Simulation summary

Calculations on the 180° domain wall on (11-20) in R3c LiNb0.500Ta0.500O3 (the Y wall, one random arrangement of 220 sites) with HSE06 on r2SCAN+rVV10 geometries (remark: not checked against measurements) yield a wall energy of 123 mJ/m² and a mean barrier for the wall to move one step, held flat of 25 mJ/m².
Calculations on a Bi substitutional on Si (Bi_Si) in β-silicon nitride (P63/m) (spin magnetic moments of 0 and 1 μB in charge states -1 and -2, respectively) with r2SCAN meta-GGA (remark: it has rearranged away from the named sites) yield a mass-weighted displacement ΔQ between the charge states (-1/-2) of 2.94 amu^½ Å and a largest displacement of an atom between the charge states (-1/-2) of 0.18 Å.
Calculations on a Cl atom (bonded to Ir of the surface; accepting an H bond from O) of reacted SiHCl3 (split into Cl2Si (on Ir and O), H (on O) and Cl (on Ir)) on (111) surface of iridium with 25% of its fcc hollows occupied by oxygen in a 2×2 superstructure (at a coverage of 0.98/nm²) with RPBE ΔSCF on r2SCAN+rVV10 geometries (remark: not checked against measurements; other products may be lower) yield a core-level Cl 2p3/2 binding-energy shift (relative to Cl bonded to Si in gaseous SiHCl3, after adding the adsorbate-free surface's work function) of -3.62 eV.
Calculations on the reaction O-H* + MoCp2H2 → O-MoH(C5H5)2* + H2 (MoCp2H2 = bis(cyclopentadienyl)dihydridomolybdenum) on amorphous SiO2 with 4.1 OH per nm² (1.45 nm² cell, gas at 10 Pa) with transition-state theory on ωB97M-V//r2SCAN+rVV10 (remark: r2SCAN+rVV10 missed its lab check on sticking probabilities; a higher saddle may lie on the way; one patch of a glass that a learned potential made; the adsorbed and transition states count from slightly different forms of the surface; the reference surface relaxed to a lower form; the slab has a lower form; the surface rearranged as it relaxed) yield a Arrhenius activation energy of the reaction from the adsorbed state (250 °C) of 1.45 eV and a log10 of the rate constant of the reaction from the adsorbed state in s⁻¹ (250 °C) of -1.0.
With r2SCAN meta-GGA, we obtain for an O atom (bonded to 1 In and 3 Zn; 3.50 Å from the defect) at interstitial H (charge -1; as a hydroxyl; nearest metals Zn at 2.4 Å, Zn at 2.4 Å, Zn at 2.6 Å, In at 2.6 Å and In at 2.7 Å) in amorphous mixed oxide of indium, gallium and zinc in the atomic proportions 3:1:2 (remark: such values missed their lab check; a learned potential made the glass; it may ionize in a larger cell; metals trap two of the electrons, and in HSE06 such forms are almost never as stable as charge +1) a quadrupole coupling C_Q of ¹⁷O of 1.49 MHz and a field-gradient asymmetry η of 0.54.
Calculations on the removal of one surface atom as GeF(g) on initially bare Ge(100), with buckled dimers (p(2×2)), after adsorbing 9.4 F per nm² (1.28 nm² cell) with r2SCAN+rVV10 (remark: not checked against measurements; a rebuilt layer, which a real surface needn't reach; an upper bound) yield a removal energy (at the easiest site found, with any ligands taken from the surface) of 4.24 eV.
With ωB97M-V//ωB97X-D3(BJ), we obtain for the gas-phase dissociation GeCl3(NEtMe)⁻ → GeCl2(NEtMe) + Cl⁻ (remark: not checked against measurements) a dissociation energy at 0 K of 1.59 eV.
With HSE06 hybrid DFT, we obtain for Y replacing Al in the TiN(001) / a-Al2O3 / TiN(001) stack with 5.2 O atoms per nm² in excess (3.6 Å from the electrode's outer plane at interface 1, in the amorphous Al2O3, at a site bonded to 1 N + 5 O, 8.6×10¹³ per cm²) (remark: one site in one model; the defect moves or rebonds away from this site; includes a wider rearrangement of the stack; another form of the defect shifts it differently; only its sign was checked against measurements) a shift of the electron barrier (positive if the effective work function rises) of -1.02 eV.
With ωB97M-V/C-PCM//B3LYP-D4, we obtain for the reaction of the NH2O⁻ anion with SiH2(GeH3)–GeH3 (model compound for SiGe) that cleaves the Si–Ge linkage in water (plus 3 explicit H2O, etchant conc. 1 M, proceeding associatively) (remark: this method missed its lab check; no saddle was found, so a constrained structure stands in for it) a Gibbs energy of the first transition state relative to the separated reactants (Si-O forms, 25 °C) of 33.1 kJ/mol.
Calculations on the gas-phase ligand exchange Pt(acac)2 + AlH(CH3)2 → PtH(acac) + Al(acac)(CH3)2 (acac: acetylacetonate) with ωB97M-V//ωB97X-D3(BJ) (remark: not checked against measurements) yield an activation enthalpy at 298 K (from separated reactants, singlet path) of -22.9 kJ/mol.
With HSE06 hybrid DFT, we obtain for a Zn substitutional on Mg (Zn_Mg) in MgO (magnesium oxide) (ground-state configuration in each charge state) (remark: the supercell may bias an open shell's anisotropy; not checked against measurements) a transition level above the valence band top at a hydrostatic volume change of -1.5% (+1/0) of 0.076 eV, a transition level above the valence band top at a hydrostatic volume change of +1.5% (+1/0) of 0.082 eV, a transition level above the valence band top at -2% biaxial strain in the (001) plane in the most favourable orientation (+1/0) of 0.090 eV, a transition level above the valence band top at +2% biaxial strain in the (001) plane in the most favourable orientation (+1/0) of 0.087 eV, a transition level above the valence band top at -1% strain under uniaxial stress along [110] in the most favourable orientation (+1/0) of 0.060 eV and a transition level above the valence band top at +1% strain under uniaxial stress along [110] in the most favourable orientation (+1/0) of 0.043 eV.
With DFT (PBEsol), we obtain for polar orthorhombic (Pca21) HfO2 with Y on 6.25% of the cation sites, Si on 3.12% of the cation sites and compensating vacancies on 1.56% of the O sites (stress-free, one quasi-random Hf29Y2SiO63 cell) (remark: not checked against measurements) a mean optical permittivity of 5.01.
Calculations on an O atom (bonded to 4 In at 2.09 to 2.32 Å) in amorphous InGaZnO4 (a-InGaZnO4) (quenched, defect-free, sample ID 8) with LAK on r2SCAN geometries (remark: such values missed their lab check; a learned potential made the glass) yield a quadrupole coupling C_Q of ¹⁷O of -1.91 MHz.
Calculations on a Ge substitutional on Si (Ge_Si) in sinoite (disilicon dinitride oxide) (charge 0, atom: N with 2 Si at 1.72 Å and 1 Ge at 1.81 Å, 1.8 Å from the defect) with PBEsol ΔSCF on r2SCAN geometries (remark: such values missed their lab check) yield a core-level N 1s binding-energy shift (relative to the perfect crystal) of 0.07 eV.
With HSE06 band edges on the r2SCAN+rVV10 line-up, we obtain for a shorted FeCAP made of (001)-oriented Pca21 Hf0.5Zr0.5O2 and (111)-oriented, titanium-terminated TiN electrodes (single-domain ordered alloy with 8 cation layers, abrupt contacts to rock-salt TiN strained to the film's lattice, zero of polarization at cubic fluorite, polarized toward the top contact, where 1/2 F is added per outermost cation) (remark: this method missed its lab check; sensitive to spin) an electron barrier (interface that the polarization points away from) of 1.37 eV, an electron barrier (interface that the polarization points toward) of 1.17 eV, a hole barrier (interface that the polarization points away from) of 4.41 eV and a hole barrier (interface that the polarization points toward) of 4.61 eV.
Calculations on Cu4KS3 (P4/mmm) (structure optimized with r2SCAN) with HSE06 hybrid DFT yield a ballistic conductance per area (across the (001) plane) of 0.0952 ×10¹⁵ S/m², a ballistic conductance per area (across the (100) plane) of 0.304 ×10¹⁵ S/m², a ballistic conductance per area (across the (110) plane) of 0.284 ×10¹⁵ S/m², a ballistic conductance per area (across the (101) plane) of 0.290 ×10¹⁵ S/m² and a ballistic conductance per area (across the (111) plane) of 0.277 ×10¹⁵ S/m².